Calculated properties

Q: What does r2SCAN give for AlAgZr$_2$ in I4/mmm, #139?
A: The ⟨V$_{Bader}$⟩(Zr) is 17.1 Å3, the ⟨V$_{Bader}$⟩(Ag) is 23.4 Å3 and the ⟨V$_{Bader}$⟩(Al) is 20.6 Å3.

Q: What does r²SCAN+rVV10 give for Pu$_2$LiCsSe$_4$ in Cmcm, #63?
A: The Li–Se nearest-neighbor distance is 2.50 Å, the Pu–Se nearest-neighbor distance is 2.90 Å and the Cs–Se nearest-neighbor distance is 3.51 Å.

Q: What does r2SCAN give for Al$_2$PtLaGe in I4mm, #107?
A: The compression modulus is 102 GPa.

Q: What does r2SCAN give for ZrCo$_2$Ge in Fm-3m, #225?
A: The reflectivity at 450 nm is 47 %, the reflectivity at 550 nm is 56 %, the reflectivity at 633 nm is 49 % and the reflectivity at 650 nm is 48 %.